Calculated properties

PBEsol gives the point defect Ca_Sr (site 1 of 2) in RuZr₂Sr₃O₉ (space group #123) (1 out of 6) an electronic DOS in a window of about ±0.4 eV centered on the Fermi energy of 0.224 states/eV per atom, a spin polarization near the Fermi level of -10.08 %, a net μ_spin per cell of 3.736 Bohr magnetons and a largest on-site spin moment of 1.092 Bohr magnetons. optPBE-vdW predicts that a neutral Mg vacancy (next to 5 Al, 5 Mg and 2 Sr) in SrMg7Al5 (space group Cm) (26-atom cell) has an electronic DOS in a window of about ±0.4 eV centered on the Fermi energy of 0.418 states/eV per atom. LDA gives Sc2Te5S (space group Cm) (remark: doubtful) an electronic DOS in a window of about ±0.4 eV centered on the Fermi energy of 0.311 states/eV per atom. WC predicts that D022 tantalum trialuminide has an electronic DOS in a window of about ±0.4 eV centered on the Fermi energy of 0.191 states/eV per atom. r²SCAN+D3(BJ)-ATM gives tetragonal yttrium disilicide an electronic DOS in a window of about ±0.4 eV centered on the Fermi energy of 0.421 states/eV per atom. HSE06 predicts that Sn₅Ge₁₁ (space group #8) has an electronic DOS in a window of about ±0.4 eV centered on the Fermi energy of 0.043 states/eV per atom. WC gives the point defect Sb_Ag in 2H-silver (x_Sb = 5.56%) an electronic DOS in a window of about ±0.4 eV centered on the Fermi energy of 0.287 states/eV per atom. TASK predicts that the neutral point defect Vac_V (site 1 of 2) in MoV₂TiN₄ (space group #156) (32-atom host supercell) has an electronic DOS in a window of about ±0.4 eV centered on the Fermi energy of 0.468 states/eV per atom. HSE06 predicts that Au₂Pd₉Cr (space group #123) (remark: not the ground state) has an electronic DOS in a window of about ±0.4 eV centered on the Fermi energy of 0.606 states/eV per atom, a spin polarization near the Fermi level of -12.48 % and a largest on-site spin moment of 3.472 Bohr magnetons. MS0 predicts that ZnAgCr₄Se₈ (space group #216) has an electronic DOS in a window of about ±0.4 eV centered on the Fermi energy of 0.286 states/eV per atom, a spin polarization near the Fermi level of 39.09 % and a largest on-site spin moment of 2.998 Bohr magnetons. SG4 predicts that the point defect Ca_Nb in L12 Rh₃Nb (x_Ca = 12.5%) has an electronic DOS in a window of about ±0.4 eV centered on the Fermi energy of 0.714 states/eV per atom. r²SCAN+rVV10 predicts that A15 PtCr₃ has an electronic DOS in a window of about ±0.4 eV centered on the Fermi energy of 1.305 states/eV per atom.